Calculations on a single Ge vacancy in the near-interface region of GeO2 on (001)-oriented Ge (5.1 Å into the Ge from interface 1, at a site bonded to 4 Ge) with r2SCAN (remark: one site in one model; one charge is only metastable; not converged with the cell's size; the same calculation in HSE06 missed its lab check) yield a (0/-1) charge transition level above the Ge VBM of -0.05 eV and a (-2/-3) charge transition level above the Ge VBM of 0.59 eV.